Simulation summary

We ran PBEsol ΔSCF on r2SCAN geometries on a Zr atom (bonded to 8 O at 2.01 to 2.44 Å; bonded to the added O; 2.8 Å into the orthorhombic Hf0.5Zr0.5O2 from the electrode's outer plane that the polarization points away from) at interstitial O (1.5 Å into the orthorhombic Hf0.5Zr0.5O2 from the electrode's outer plane that the polarization points away from) in a stack of TiN(111)/o-Hf0.5Zr0.5O2/TiN(111) capacitor with 5.6 excess O atoms/nm² (remark: atoms' shifts narrowly missed their lab check; one small model of the interface; the oxide has a head-to-head domain wall; includes a wider rearrangement of the stack; atoms move off their sites; a final state screened by an electron from the metal, up to 1 eV under the poorly screened one; the oxide's binding energies are probably too high) and found that its difference of the Zr 3d binding energy from that of gaseous ZrF4 (the solid's counted from the Fermi level, and the gas's from the vacuum level) is -9.11 eV.